Simulation summary

compound & symmetry & case & theory & result \\
\hline
Sn2Ga2Mg2Ca & Immm & - & DFT (r2SCAN) & enthalpy of formation -0.35 eV atom⁻¹ \\
HgGa4P4Se & Cm & - & hybrid DFT (HSE06) & theoretical band gap 2.00 eV \\
ZrOTe & P4/nmm & - & hybrid DFT (HSE06) & theoretical band gap 1.26 eV \\
phosphorus nitride imide (PN2H) & P212121 & - & r2SCAN+rVV10 & magnetic moment 0.00 μB per atom \\
Nb5Si3B & P63/mcm & - & r2SCAN, at 300 K with vibrations & equilibrium volume at 300 K (r2SCAN + phonons) 14.89 Å3/atom \\
Ti2ReHg & Fm-3m & - & r2SCAN+rVV10 & crystal density 12.29 g/cm³; energy relative to competing phases 175 meV/atom; cohesive energy (E_coh) 4.81 eV atom⁻¹; Fermi-level density of states 0.61 per eV per atom \\
GaInTe3 & Cc & - & TASK & theoretical energy difference ΔE_g between the smallest direct and fundamental band gaps in TASK 0.11 eV \\
ScNaCl4 & Pbcn & - & DFT (r2SCAN) & lattice thermal conductivity along the a axis at 300 K from the Boltzmann transport equation with r2SCAN 0.63 W/m-K; b-axis κ_l at T = 300 K obtained by solving the BTE with the r²SCAN functional 0.68 W/m-K; c-axis lattice thermal conductivity at 300 K from the Boltzmann transport equation with r2SCAN 1.11 W/m-K; Λ_50 at 300 K (phonon BTE, r2SCAN) 7.4 nm; isotopically pure average lattice thermal conductivity at 300 K (r2SCAN, BTE) 0.81 W/m-K; τ_4ph⁻¹/τ_tot⁻¹ for heat-carrying modes (r2SCAN-BTE, T = 300 K) 15.9 % \\
AlCdAgTe3 & Cm & - & r2SCAN+rVV10 & highest principal lattice thermal conductivity (LTC) at 300 K from an r2SCAN phonon BTE calculation 2.04 W/m-K; relative increase in κ_ph at T = 300 K with all elements monoisotopic (r²SCAN including dispersion forces) 0.52 % \\
Bi2SnLa4 & I-42d & - & DFT-PBEsol & shear elastic modulus 26 GPa; Young modulus 68 GPa \\
Ti3Zn2O8 & P63mc & gap: HSE06, wavelength: 450, thickness: 500 & r2SCAN with independent particles and HSE06's gap & polarization-dependent absorption edge shift 0.01 eV; α at λ = 450 nm 0.00 per μm; maximum theoretical power conversion efficiency (PCE) of a solar absorber layer 500 nm thick 0.0 %; high-frequency dielectric constant ε_∞ in the independent-particle approximation 4.80; Abbe number (ν_d) 22.5 \\
double perovskite UZnSr2O6 & - & - & DFT (r2SCAN) & enthalpy of formation -3.01 eV atom⁻¹ \\
Hg4ZnS5 & R3m & - & r2SCAN+rVV10 & enthalpy of formation -0.33 eV atom⁻¹ \\
Y3TlO6 & R-3 & - & DD-r2SCANH with spin-orbit coupling & DD-r2SCANH minimum direct gap minus fundamental gap 0.09 eV \\
Zr4YN4 & I4/m & - & DFT-PBEsol & 300 K nanowire resistivity for a square cross section 8 nm on a side 33.6 μΩ·cm \\
PbMgC2O6 & R-3 & (0001) slab & r2SCAN+rVV10 & surface energy 0.58 J m-2 \\
HgBeSi2Sb4 & I-4 & - & DFT (r2SCAN) & lattice thermal conductivity along the a axis at 300 K from the Boltzmann transport equation with r2SCAN 8.07 W/m-K; b-axis κ_l at T = 300 K obtained by solving the BTE with the r²SCAN functional 8.07 W/m-K; c-axis lattice thermal conductivity at 300 K from the Boltzmann transport equation with r2SCAN 5.90 W/m-K; Λ_50 at 300 K (phonon BTE, r2SCAN) 182.0 nm; isotopically pure average lattice thermal conductivity at 300 K (r2SCAN, BTE) 7.47 W/m-K; τ_4ph⁻¹/τ_tot⁻¹ for heat-carrying modes (r2SCAN-BTE, T = 300 K) 13.2 % \\
Ba3BiO & Pm-3m & - & Eliashberg theory (on r2SCAN's linear response, with PBEsol's spin-orbit correction) & r2SCAN electronic specific heat coefficient γ, including any spin-orbit correction 9.45 mJ/(mol K²); T_c (anisotropic Eliashberg, r2SCAN, any SOC correction included) 0.2 K; λ 0.41; T_c (isotropic Migdal–Eliashberg) 0.2 K; intrinsic London penetration depth from r²SCAN, with any correction for spin-orbit coupling 70 nm; ξ_0 (clean limit, r2SCAN + any SOC correction) 2255 nm \\
Cd2GeSiP4 & I-4 & - & perturbation theory (r2SCAN) & electronic relative permittivity ε_el provided to AMSET 10.2 \\
GaTa6C4 & Cmcm & - & DFT (r2SCAN) & enthalpy of formation -0.63 eV atom⁻¹ \\
Ge2TeS & P21/m & - & DFT (r2SCAN) & compression modulus 22 GPa \\
NbLi5O5 & C2/m & - & MPB, on r2SCAN with the gap of HSE06 & lower wavelength bound of a waveguide's anomalous-dispersion regime 702 nm \\
double perovskite TaDySr2O6 & - & - & r2SCANh, of the electrons alone, at long wavelengths & Δn 0.009; refractive index (RI) 1.972 \\
L10 iron platinum & - & (100) slab & DFT (r2SCAN) & surface energy 2.26 J m-2 \\